Calculated properties

CCSD(T)//PBE0-D3(BJ) gives the gas-phase reaction Te(NiPr2)2 → Te(NHiPr)(NiPr2) + propene (remark: not checked against measurements) an activation enthalpy at 298 K (one step) of 258.2 kJ/mol. r²SCAN-D4//ωB97M-V predicts that the gas-phase reaction B(iBu)3 → BH(iBu)2 + Me2C=CH2 (remark: the same calculation in ωB97M-V missed its lab check; the saddle lies below the separated products) has an activation enthalpy at 298 K (one step) of 106.7 kJ/mol. ωB97M(2)//PBE0-D3(BJ) gives the gas-phase reaction SiH2F2 → SiHF + HF (remark: the same calculation in ωB97M-V missed its lab check on main-group barriers) an activation enthalpy at 298 K (one step) of 374.9 kJ/mol. ωB97M-V//PBE0-D3(BJ) predicts that the gas-phase reaction BCl3 + HF → BFCl2 + HCl (remark: not checked against measurements; the barrier from the reactants' complex may be much higher) has an activation enthalpy at 298 K (one step, from separated reactants) of 57.3 kJ/mol, a Gibbs energy of activation at 298 K and 1 bar (one step, from separated reactants) of 97 kJ/mol, a Gibbs energy of activation at 500 K and 1 bar (one step, from separated reactants) of 125 kJ/mol and a Gibbs energy of activation at 700 K and 1 bar (one step, from separated reactants) of 152 kJ/mol. ωB97M-V//ωB97X-D3(BJ) predicts that the gas-phase abstraction Ir(EtCp)(chd) + CH3 → Ir(cyclo[C(CH2CH2)CHCHCHCH])(chd) + CH4 (chd: 1,3-cyclohexadiene) (remark: this method missed its lab check on activation energies) has an activation enthalpy at 298 K (from separated reactants, doublet path) of 56.2 kJ/mol. ωB97M(2)//PBE0-D3(BJ) gives the gas-phase reaction Ta(NEt)(OiPr)3 → Ta(NEt)(OH)(OiPr)2 + propene (remark: not checked against measurements) an activation enthalpy at 298 K (one step) of 255.4 kJ/mol. ωB97M(2)//PBE0-D3(BJ) gives the gas-phase reaction SiF3(NHiPr) → SiHF3 + HN=CMe2 (remark: not checked against measurements) an activation enthalpy at 298 K (one step) of 291.3 kJ/mol. ωB97M-V//ωB97X-D3(BJ) (ωB97X-V for some structures) predicts that the gas-phase oxidative addition Ru(cymene) + HI → RuH(cymene)I (cymene: p-cymene) (remark: this method missed its lab check on activation energies) has an activation enthalpy at 298 K (from separated reactants, triplet path) of -64.4 kJ/mol. PBE0-D3(BJ)//ωB97X-D3(BJ) predicts that the gas-phase reaction HF + Si(OSiH3)3 → H + SiF(OSiH3)3 (second reactant: a molecular model of an E′ centre, which is a threefold Si with an unpaired electron; surface modeled: silica) (remark: not checked against measurements) has an activation enthalpy at 298 K (from separated reactants, doublet path) of 47.4 kJ/mol. ωB97M(2)//PBE0-D3(BJ) gives the gas-phase reaction Hf(NiPr2)(OMe)3 → HfH(OMe)3 + iPrN=CMe2 (remark: not checked against measurements; the saddle lies below the separated products) an activation enthalpy at 298 K (one step) of 162.2 kJ/mol. PBE0-D3(BJ) gives the gas-phase reaction SeHF → Se + HF (remark: not checked against measurements; the products need a change of spin) an activation enthalpy at 298 K (one step) of 197.2 kJ/mol and an activation entropy at 298 K and 1 bar (one step) of 2 J/(mol K). ωB97M(2)//PBE0-D3(BJ) predicts that the gas-phase reaction BCl2(NHiPr) → BHCl2 + HN=CMe2 (remark: not checked against measurements) has an activation enthalpy at 298 K (one step) of 224.9 kJ/mol. PBE0-D3(BJ)//ωB97X-D3(BJ) predicts that the gas-phase reaction Ru(cyclo[CHCHCHCHN])(EtCp) + Si(NH2)4 → Ru(NHSi(NH2)3)(EtCp) + cyclo[CHCHCHCHNH] (second reactant: a molecular model of an amino group; surface modeled: silicon nitride) (remark: not checked against measurements; the saddle lies below the separated products; another of the model's groups binds in the highest saddle, which may lie too low) has an activation enthalpy at 298 K (from separated reactants, singlet path) of 83.2 kJ/mol. r²SCAN-D4//PBE0-D3(BJ) gives the gas-phase reaction MoH6 + NH3 → MoH5(NH2) + H2 (remark: not checked against measurements; the reactants first form a complex; the barrier from the reactants' complex may be much higher) an activation enthalpy at 298 K (one step, from separated reactants) of -29.8 kJ/mol. CCSD(T)//PBE0-D3(BJ) predicts that the gas-phase reaction Ru(EtCp)2 + H2 → Ru(EtCp)H + EtCpH (remark: not checked against measurements; the saddle lies below the separated products; oxidative addition wasn't searched) has an activation enthalpy at 298 K (one step, from separated reactants) of 291.3 kJ/mol. r²SCAN-D4//PBE0-D3(BJ) predicts that the gas-phase reaction ZnF2 + H2S → ZnF(SH) + HF (remark: not checked against measurements; the reactants first form a complex; the barrier from the reactants' complex may be much higher) has an activation enthalpy at 298 K (one step, from separated reactants) of -28.1 kJ/mol. PW6B95-D3(BJ)//ωB97X-D3(BJ) predicts that the gas-phase addition pathway from CrO2Cl2 + NH3 to CrO(NH2)(OH)Cl2 (remark: not checked against measurements) has an activation enthalpy at 298 K (from separated reactants, singlet path) of 137.0 kJ/mol. ωB97M-V//ωB97X-D3(BJ) predicts that the ligand-exchange pathway from SiH2Cl2 + Al(CH3)3 to SiHCl2CH3 + AlH(CH3)2 in the gas phase (remark: not checked against measurements) has an activation enthalpy at 298 K (from separated reactants, singlet path) of 63.4 kJ/mol. r²SCAN-D4//PBE0-D3(BJ) gives the gas-phase reaction BH2I → BI + H2 (remark: the same calculation in ωB97M-V missed its lab check on main-group barriers; the program warned about an electronic state) an activation enthalpy at 298 K (one step) of 346.0 kJ/mol. r²SCAN-D4//ωB97X-D3(BJ) gives the gas-phase reaction Si(CH3)3(OCH3) + Si(OCH3)(OSiH3)3 → Si(CH3)3(OSi(OSiH3)3) + CH3OCH3 (second reactant: a molecular model of a methoxy group; surface modeled: silica) (remark: not checked against measurements) an activation enthalpy at 298 K (from separated reactants, singlet path) of 283.2 kJ/mol. ωB97M-V//ωB97X-D3(BJ) gives the gas-phase protolysis HfF4 + HCl → HfClF3 + HF (remark: this method missed its lab check on activation energies; the saddle lies below the separated products) an activation enthalpy at 298 K (from separated reactants, singlet path) of 9.2 kJ/mol. PW6B95-D3(BJ)//ωB97X-D3(BJ) predicts that the bimolecular oxidative-addition reaction between Pt(CH3)2(CO)2(g) and H2(g) producing PtH2(CH3)2(CO)2(g) (remark: the same calculation in ωB97M-V missed its lab check on activation energies) has an activation enthalpy at 298 K (from separated reactants, singlet path) of 122.4 kJ/mol. PBE0-D3(BJ) predicts that the gas-phase reaction TeH(OEt) → Te + EtOH (remark: not checked against measurements; the products need a change of spin) has an activation enthalpy at 298 K (one step) of 151.9 kJ/mol and an activation entropy at 298 K and 1 bar (one step) of -8 J/(mol K). ωB97M-V//ωB97X-D3(BJ) predicts that the gas-phase reaction CoCp(CO)2 + Si(NH2)4 → Co(NH2)(CO)2 + Si(NH2)3(cyclo[CHCHCHCHCH]) (second reactant: a molecular model of an amino group; surface modeled: silicon nitride) (remark: not checked against measurements; the saddle lies below the separated products; another of the model's groups binds in the highest saddle, which may lie too low) has an activation enthalpy at 298 K (from separated reactants, triplet path) of 144.9 kJ/mol.